1. nickel disilicide (NiSi$_2$) [No. 225], boron atoms randomly occupying silicon lattice sites, c = 12.1/100 per lattice site, or 18% relative to Si sites only, static ions, directional average: LDA + Kubo-Greenwood on PBEsol geometries (remark: not checked against measurements; over 15% unsure, as the sampled cells differ) ρ$_{res}$ 39.9 μΩ-cm, residual resistivity per unit defect concentration 3.3 μΩ cm per % of sites
2. titanium monosilicide (TiSi) [No. 62], randomly located titanium vacancy defects (V_Ti), c = 12.0/100 per lattice site, or 24% relative to Ti sites only, static ions, directional average: r2SCAN + Kubo-Greenwood on PBEsol geometries (remark: not checked against measurements; may be somewhat high, as the method gives the perfect crystal a resistivity too; the host has few or slow carriers, so it may be off severalfold) ρ$_{res}$ 206 μΩ-cm, residual resistivity per unit defect concentration 17 μΩ cm per % of sites
3. RuAl [Pm-3m], randomly placed interstitial O atoms, 2.8 per 100 lattice sites, atoms at rest, averaged over directions: PBEsol + Kubo-Greenwood (remark: not checked against measurements) ρ$_{res}$ 13.8 μΩ-cm, residual resistivity per unit defect concentration 4.9 μΩ cm per % of sites
4. IrAl [No. 221], atomic site-swapping disorder, S$_{LRO}$ = 0.51, versus 1 for the ordered crystal and 0 for random site occupancy, static ions, orientational average: PBEsol + Kubo-Greenwood (remark: not checked against measurements; spin-orbit coupling, which is left out, would probably raise it; the lattice partly rebuilt itself on relaxing; a cell changed shape, which a film might not allow; not fully relaxed) ρ$_{res}$ 211 μΩ-cm
5. Rh$_2$Si [No. 62], rhodium atoms randomly occupying silicon lattice sites, c = 6.2/100 per lattice site, or 19% relative to Si sites only, static ions, directional average: r2SCAN + Kubo-Greenwood on PBEsol geometries (remark: not checked against measurements; may be somewhat high, as the method gives the perfect crystal a resistivity too; the perfect host distorts too) ρ$_{res}$ 107 μΩ-cm, residual resistivity per unit defect concentration 17 μΩ cm per % of sites
6. Al$_2$Ti [No. 65], aluminum atoms randomly occupying titanium lattice sites, c = 6.2/100 per lattice site, or 19% relative to Ti sites only, static ions, directional average: LDA + Kubo-Greenwood on PBEsol geometries (remark: not checked against measurements) ρ$_{res}$ 107 μΩ-cm, residual resistivity per unit defect concentration 17 μΩ cm per % of sites
7. Ta$_{54}$Si$_{36}$C$_{10}$ with an amorphous structure, prepared by melt quenching, static atoms: LDA + Kubo-Greenwood on PBEsol geometries (remark: the same calculation in r2SCAN missed its lab check on glasses; a learned potential made the glass) residual dc resistivity 176 μΩ-cm
8. tungsten disilicide (WSi$_2$) [No. 139], random distribution of interstitial carbon, c = 3.2/100 per lattice site, no phonons, direction-averaged: PBEsol + Kubo-Greenwood (remark: not checked against measurements; the extrapolation to zero broadening is over 20% unsure; the cells have too few levels near the Fermi level for a sure extrapolation; the host has few or slow carriers, so it may be off severalfold; the interstitials may not be on their most stable site; another site could change it twofold or more) ρ$_{res}$ 108 μΩ-cm, residual resistivity per unit defect concentration 34 μΩ cm per % of sites
9. Ta$_{30}$Al$_{45}$C$_{25}$ with an amorphous structure, prepared by melt quenching, static atoms: r2SCAN + Kubo-Greenwood on PBEsol geometries (remark: this method missed its lab check on glasses; some light atoms bonded to each other; a learned potential made the glass) residual dc resistivity 187 μΩ-cm
10. Ir [Fm-3m], randomly placed interstitial N atoms, 2.9 per 100 lattice sites, atoms at rest, averaged over directions: PBEsol + Kubo-Greenwood (remark: not checked against measurements) ρ$_{res}$ 12.6 μΩ-cm, residual resistivity per unit defect concentration 4.4 μΩ cm per % of sites
11. scandium trialuminide (Al$_3$Sc) [No. 221], randomly located aluminum vacancy defects (V_Al), c = 12.0/100 per lattice site, or 16% relative to Al sites only, static ions, directional average: PBEsol + Kubo-Greenwood (remark: not checked against measurements) ρ$_{res}$ 115 μΩ-cm, residual resistivity per unit defect concentration 9.6 μΩ cm per % of sites
12. RuSi [Pm-3m], randomly placed interstitial O atoms, 6.1 per 100 lattice sites, atoms at rest, averaged over directions: r2SCAN + Kubo-Greenwood on PBEsol geometries (remark: not checked against measurements) ρ$_{res}$ 162 μΩ-cm, residual resistivity per unit defect concentration 26 μΩ cm per % of sites
13. NiAl [Pm-3m], randomly placed interstitial O atoms, 2.8 per 100 lattice sites, atoms at rest, averaged over directions: LDA + Kubo-Greenwood on PBEsol geometries (remark: not checked against measurements; not fully relaxed) ρ$_{res}$ 32.3 μΩ-cm, residual resistivity per unit defect concentration 11 μΩ cm per % of sites
14. CuAl [No. 12], randomly located aluminum vacancy defects (V_Al), c = 12.0/100 per lattice site, or 24% relative to Al sites only, static ions, directional average: PBEsol + Kubo-Greenwood (remark: not checked against measurements; the lattice partly rebuilt itself on relaxing; a cell changed shape, which a film might not allow; not fully relaxed) ρ$_{res}$ 47.8 μΩ-cm, residual resistivity per unit defect concentration 4.0 μΩ cm per % of sites
15. CoAl [Pm-3m], randomly placed Co atoms on Al sites, 11.8 per 100 lattice sites, or 24% of the Al sites, begun with parallel moments, atoms at rest, averaged over directions, two spin channels in parallel: r2SCAN + Kubo-Greenwood on PBEsol geometries (remark: not checked against measurements; spin mixing could raise it severalfold; functionals differ widely on it; this functional tends to overestimate metals' moments) ρ$_{res}$ 49.6 μΩ-cm, residual resistivity per unit defect concentration 4.2 μΩ cm per % of sites
16. titanium disilicide (TiSi$_2$) [No. 70], boron atoms randomly occupying silicon lattice sites, c = 6.2/100 per lattice site, or 9% relative to Si sites only, static ions, directional average: LDA + Kubo-Greenwood on PBEsol geometries (remark: not checked against measurements) ρ$_{res}$ 19.3 μΩ-cm, residual resistivity per unit defect concentration 3.1 μΩ cm per % of sites